DFT results

| Compound | Space group | Case | Method | Remark | Result |
|---|---|---|---|---|---|
| NbW3Se6Te2 | Pm | Ta_W center (site 1 of 3), 1 of 6 replaced | r2SCAN+rVV10 | - | substitution energy -0.96 eV |
| Mg3S2Se(010) | Immm | thickness t = 13.2 Å | r2SCAN+D4 | doubtful: it includes the strain energy of another functional's geometry | surface energy 0.57 J/m² |
| CaMnAsH | P4/nmm | (100) surface, 3.8 Å film | mBEEF | doubtful: it includes the strain energy of another functional's geometry | surface energy 0.83 J/m² |
| CuSnSb | P3m1 | (11-20) surface, 4.0 Å film | HSE06 hybrid DFT | doubtful: it includes the strain energy of another functional's geometry | surface energy 0.38 J/m² |
| Ti4FeRu3Al8 | P-43m | - | AM05 | - | volume 13.9 Å³ per atom |
| CrRuIrGa(110) | F-43m | thickness t = 4.2 Å | GGA-PBEsol | not the ground state | surface energy 2.32 J/m² |
| In2PSb | P3m1 | neutral Sb vacancy (site 1 of 3), 36-atom cell, from the pure elements | PBEsol+D3(BJ) | doubtful: it includes the strain energy of another functional's geometry | defect formation energy 2.03 eV |
| Zn2SnO4 | Cmmm | - | r2SCAN meta-GGA | - | lattice constant a 5.707 Å; lattice constant b 8.933 Å; lattice constant c 3.230 Å |
| SrPdMnGe2 | I-4m2 | - | PET-OMat-S (machine-learned potential) | - | bulk modulus 82 GPa |
| Hf3Si2(101) | P4/mbm | thickness t = 4.8 Å | GGA-PBEsol | - | work function 3.83 eV |
| Co3Si(100) | Cmcm | thickness t = 9.3 Å | r2SCAN meta-GGA | - | surface energy 2.89 J/m² |
| Ni5Ga2Sb(100) | I4/mmm | thickness t = 5.6 Å | HSE06 hybrid DFT | - | density of states within about 0.2 eV of the Fermi level 0.397 states/eV per atom |